{"formula": "6-atom Ti cluster on the Ru(0001) surface", "case": "unreacted with the surface", "xc": "RPBE", "remark": "the same calculation in r2SCAN+rVV10 missed its lab check; a larger cell may hold a lower, longer shape", "energy of the heaped or upright form less the flat-lying form [eV]": 2.50}